DFT results

hydroxylated rutile SnO₂(110) with 4.7 terminal and 4.7 bridging OH per nm², C atom (in C2H6GaO; bonded to 2 H, C and Ga) of the adsorbed product of the step O-GaEt2* + H2O → O-GaEt(OH)* + C2H6 (earlier: GaEt3 binds at O-H and loses Et as C2H6), coverage = 0.78/nm2
functional: PBEsol ΔSCF on r2SCAN+rVV10 geometries
remark: not checked against measurements; the product may have lower forms
carbon 1s core-level binding energy shift relative to C with 2 H, C and Ga neighbours in gaseous triethylgallium: -0.26 eV

Hf-O bond breaking by H₃PO₄(aq) in HfO₂ modeled as a Hf(OH)₂F-OHf(OH)₃ cluster, 3 extra explicit H2O, [etchant] = 1 M, incoming ligand coordinates to the metal first
functional: PBE0-D3(BJ)/SMD//B3LYP-D4
remark: this method missed its lab check; includes the metal's uptake of water; the metal may hold too few waters; forms with a further bridge, which can be much lower, were left out
relative Gibbs energy of the post-reaction complex (25 °C, separated reactants as zero): -108.9 kJ/mol

N vacancy plus F close to the interface between Si₃N₄ and a polar face of Al₀.₂₅Ga₀.₇₅N, 1.2 Å into amorphous Si₃N₄ from interface 1 (metal-polar Al₀.₂₅Ga₀.₇₅N(0001)/Si₃N₄)
functional: HSE06
remark: one site in one model; this method missed its lab check
one third of the trace of the 29Si hyperfine tensor A, atom with the most spin, charge state +1: -613.9 MHz

CoCl2(10-14) with one added CoCl2 unit, reaction Co* + Cl* + H2(g) → CoH* + HCl(g) at the added Co atom (originally bonded to 4 Cl), 1.49 nm² cell
functional: RPBE//r2SCAN+rVV10
remark: not checked against measurements; its electronic state is in doubt
reaction energy of the ligand's uptake: 0.85 eV